First-principles data

* calcite-type FeBO3: LAK (remark: doubtful: it includes the strain energy of another functional's geometry) heat of formation -2.2 eV atom⁻¹
* Rb2Zn3GeAs4 [C222], -2% biaxial strain in the (001) plane: MS2 (remark: doubtful) density of electronic states g(E) within roughly 0.2 eV on either side of the Fermi level 0.092 states/eV per atom
* tetragonal PbTiO3 [P4mm], -0.75% biaxial strain in the (100) plane: PBEsol min. optical phonon freq. at Γ (imag. as negative) 84.03 cm^-1
* ordered Ga0.8Al0.2As [#8], keeping the Ga4AlP5 lattice: PBE calculated min. direct gap 1.423 eV [measured: Ga0.8Al0.2As (alloy, F-43m): band gap 1.76 eV (film, low temperature, -400 mV bias, photocurrent onset)]
* SiO2 [#40], ε_biax = -2% in the (100) plane: PBEsol min. optical phonon freq. at Γ (imag. as negative) 33.13 cm^-1, average high-frequency dielectric constant 2.248, n_∞ (orientational average) 1.499 [measured: unstrained SiO2 (amorphous): refractive index 1.46 (glass); unstrained SiO2 (phase not stated): electronic permittivity 2.3 (square of refractive index)]
* NiAg3 [#221]: PBE (remark: doubtful) density of electronic states g(E) within roughly 0.2 eV on either side of the Fermi level 0.599 states/eV per atom
* WO3 [#221]: rev-vdW-DF2 K_0 240 GPa [measured: WO3 (P21/c): bulk modulus 27 GPa]
* β-LaSc3B4O12 [R32], -3% uniaxial strain along [1-100]: PBEsol orientationally averaged effective hole mass (harmonic average) 1.780 m_e, total energy per atom referenced to zero strain 4.236 meV/atom, stress along the uniaxial loading direction (positive for tension) -4.338 GPa
* Ti3Nb3Ga2 [#25]: PBEsol V/N 16 Å³ per atom
* Ge2Sc2Te5 [#160]: AM05 (remark: doubtful: it includes the strain energy of another functional's geometry) heat of formation -0.7 eV atom⁻¹
* K4CdP2 [#166]: LDA (remark: doubtful) average high-frequency dielectric constant 5.080, n_∞ (orientational average) 2.254
* HfVSe4 [#65]: PBEsol a 8.656 angstrom, unit-cell parameter b 8.778 angstrom, c 3.620 angstrom, theoretical density 6.584 g cm⁻³, mean distance to the closest neighbouring atom 2.502 angstrom